Calculated properties

[DFT (LDA)] C1 Sb1 Zr2 [P6_3/mmc, no. 194] (remark: without LO-TO splitting): highest zone-center phonon frequency = 563 cm-1
[DFT-PBEsol] Bi1 Ti2 [I4/mmm, no. 139] (remark: without LO-TO splitting): highest zone-center phonon frequency = 272 cm-1
[DFT-r2SCAN] Mn2CoAl [F-43m], +1% uniaxial strain along [001] (remark: without LO-TO splitting): highest zone-center phonon frequency = 338 cm-1
[DFT-r2SCAN] Sr2BiSbO6 [R-3] (remark: without LO-TO splitting): highest zone-center phonon frequency = 684 cm-1